Simulation summary

Within r²SCAN, one impact of a neutral 25 eV Kr atom on Si(100)-(2×1), with one H on each dimer atom (incident along the normal, aimed at a point 0.1 Å from the highest Si atom, on a line that passes 0.58 Å from H 1.4 Å above the top and 0.10 Å from Si at the top, slab at 0 K) (remark: not checked against measurements; not converged with the k-mesh; one trajectory, not a mean) is found to have a lasting energy change (of the relaxed slab and whatever left it, at rest, over the untouched slab and the free projectile) of 8.00 eV.
Within PBEsol ΔSCF on r2SCAN+rVV10 geometries, an S atom (in COS; bonded to C) of reacted COS (turned into C2H3OS (with CH3 from the slab, on Si)) on α-cristobalite SiO₂ (101) with a trimethylsiloxy grafting density of 2.4 nm⁻² and a surface OH density of 2.4 nm⁻² (coverage 0.61 × 10¹⁴ cm⁻²) (remark: its lab check passed, but had no case like this; one of several forms of this termination; other products may be lower) is found to have a core-level S 2p3/2 binding energy (from the vacuum level of the adsorbate-free surface, calibrated to one measured line) of 167.20 eV.
gaseous Mo(OMe)4 (name: tetramethoxomolybdenum) was studied in binary-encounter-Bethe (BEB) theory on G0W0 levels//ωB97X-D3(BJ) (remark: not checked against measurements; a ground state's spin is unsure), where its electron-impact ionization rate coefficient (Maxwellian electrons, kT = 2 eV) equals 1.2e-15 m³/s, its electron-impact ionization rate coefficient (Maxwellian electrons, kT = 3 eV) equals 7e-15 m³/s, its electron-impact ionization rate coefficient (Maxwellian electrons, kT = 5 eV) equals 3.8e-14 m³/s and its electron-impact ionization rate coefficient (Maxwellian electrons, kT = 10 eV) equals 1.8e-13 m³/s.
heavily calcium-doped InP (F-43m, 1.2×10²¹ dopant atoms/cm³ on 6.25% of the indium sites) (ordered neutral dopants, r2SCAN+rVV10 lattice parameters of the pristine host, spin-orbit coupling neglected) was studied in LAK on r2SCAN geometries (remark: not checked against measurements), where its number of free holes per dopant equals 1.
Within r²SCAN, an O atom (bonded to 1 In and 2 Ga at 1.83 to 2.12 Å) (the higher in coupling of 2 such) in amorphous In-Ga mixed oxide with a molar In-to-Ga ratio of 1:2 (non-defective cell, melt-quench realization 3) (remark: such values missed their lab check; a learned potential made the glass) is found to have a quadrupole coupling C_Q of ¹⁷O of 4.84 MHz and a field-gradient asymmetry η of 0.13.
interstitial H in amorphous Sn-Zn-O with an Sn/Zn atomic ratio of 1/2 (charge: -1, H–Zn bonds: 1.63 Å, 1.86 Å, 1.92 Å, H to nearest O: 2.50 Å) was studied in r²SCAN (remark: a learned potential made the glass; this method's wavenumbers just missed their lab check), where its highest harmonic wavenumber of H equals 1598 cm-1 and its Bader charge of H equals -0.44 e.
Within harmonic transition-state theory on r2SCAN+rVV10//rev-vdW-DF2, the reaction MoH2Cp2* + O* → MoH2(Cp)* + cyclo[CH(O)CHCHCHCH]* on Mo(111) (remark: the same calculation in rev-vdW-DF2 missed its lab check on barriers; an adsorbate's ring lies on the surface, and has nearly left its metal; the barrier may be far too high, as the path may not begin at the reactant's lowest pose; DFT didn't follow the whole path) is found to have a log10 of the forward rate constant in s⁻¹ (200 °C, per site at unit coverages) of -12.4, a log10 of the forward rate constant in s⁻¹ (300 °C, per site at unit coverages) of -7.9 and a log10 of the forward rate constant in s⁻¹ (400 °C, per site at unit coverages) of -4.7.
Within r2SCAN+rVV10, a 4-atom Zn cluster on the β-Si₃N₄(101̄0) surface terminated by 4.5 NH₂ and 4.5 NH per nm² (most stable structure located, not reacted with the substrate) (remark: this method missed its lab check; may include a change of the surface itself) is found to have a binding energy per atom against isolated adatoms (positive if bound) of 0.45 eV, an energy to detach one atom as an isolated adatom of 1.01 eV, an energy per atom relative to the bulk metal of 1.00 eV, a binding energy per atom against free atoms (positive if bound) of 0.69 eV and an energy to split into adsorbed clusters of 2 and 2 atoms of 1.50 eV.
Within r2SCAN+rVV10, a wurtzite Al₀.₈₆B₀.₁₄N(0001) thin-film capacitor with its top and bottom Mo(111) electrodes shorted together (8 cation planes thick, ordered alloy with zigzag chains of the rarer cation, bcc Mo strained to fit the film, abrupt single-domain model, planes counted from the interface that the polarization points away from) (remark: not checked against measurements) is found to have an out-of-plane polar cation-anion offset in cation plane 7 of 0.55 Å and an out-of-plane polar cation-anion offset in cation plane 8 of 0.59 Å.
Within PBE0-D3(BJ)//ωB97X-D3(BJ), TaH(CH₃)₂Cl₂ + BH₃ → TaH₂(CH₃)Cl₂ + BH₂CH₃ (gas-phase ligand exchange) (remark: not checked against measurements) is found to have a reaction enthalpy at 298 K of -9.5 kJ/mol.
Within PBEsol on HSE06 geometries, a W-on-Hf substitution next to an Al-on-Zr substitution in Hf1 O4 Zr1 (Pc, monoclinic) (polar orthorhombic phase, Hf and Zr in alternate (001) planes, charge -3, spin 1, about C1 symmetry, nucleus: W with 6 O at 2.09 to 2.26 Å and 1 Zr at 2.77 Å, part of the defect and with the most spin) (remark: transition-metal guests' couplings missed their lab check; the orbital term is left out, and may be large; the isotropic part lacks core polarization) is found to have an axial ¹⁸³W hyperfine coupling b (A∥ = a + 2b) of 6.55 MHz.
A B-on-S substitution in 1T-HfS₂ (P3̄m1, trigonal) was studied in DD-RSH-CAM (remark: a charge may not be stable), where its transition level above valence band (+1/-2) equals 1.83 eV, its transition level below conduction band (+1/-2) equals 0.24 eV, its transition level above valence band (-2/-3) equals 1.98 eV and its transition level below conduction band (-2/-3) equals 0.08 eV.
one H atom on free-standing single-layer 1H-WSe₂ with an opposite-face Se divacancy of minimal separation (in the landing configuration) was studied in rev-vdW-DF2 on r2SCAN+rVV10 geometries, where its net spin moment equals 1 μB.
The reaction Ti-O + NH3 → Ti-NH2 + H-O of one molecule with one Ti-O bond in amorphous TiSi2O6 (mean over 3 typical bonds) was studied in rev-vdW-DF2 on r2SCAN+rVV10 geometries (remark: the same calculation in r2SCAN+rVV10 missed its lab check on reaction energies; a learned potential made the glass; the search is unsure in glasses with a metal; at some sites the attacked bond doesn't fully break), where its reaction energy (from the free gas and the empty glass, negative if favourable) equals 0.51 eV.
the surface step TiCl₄* + Al* → TiCl₃* + AlCl* on the Al-terminated Al₃Ti(110) surface carrying 17.1 preadsorbed Al per nm² (in-plane cell area 1.4 nm²) was studied in harmonic transition-state theory on RPBE//rev-vdW-DF2 (remark: includes a transfer of charge that depends on the cell, and is probably overstated; the surface itself rearranges; the layer rearranges into a higher form than its reference, and a lower one may exist; the path may rise further; only an estimate, as no saddle converged; may be too fast, as any rise to the separated fragments isn't counted), where its log10 of the forward rate constant in s⁻¹ (200 °C, per site at unit coverages) equals 13.0, its log10 of the forward rate constant in s⁻¹ (300 °C, per site at unit coverages) equals 13.1 and its log10 of the forward rate constant in s⁻¹ (400 °C, per site at unit coverages) equals 13.1.
the reaction iPr-dad* → CH3CH(CH3)NCHCH* + CH3CH(CH3)N* on Ni/Si-terminated NiSi(010) (axes b < a < c) (iPr-dad: 1,4-diisopropyl-1,4-diazabutadiene) was studied in harmonic transition-state theory on rev-vdW-DF2 (remark: this method missed its lab check on barriers), where its log10 of the forward rate constant in s⁻¹ (200 °C) equals 6.8, its log10 of the forward rate constant in s⁻¹ (300 °C) equals 7.9, its log10 of the forward rate constant in s⁻¹ (400 °C) equals 8.7, its log10 of the backward rate constant in s⁻¹ (300 °C, per site at unit coverages) equals -1.6 and its log10 of the reaction probability per collision from the gas (300 °C) equals 0.0.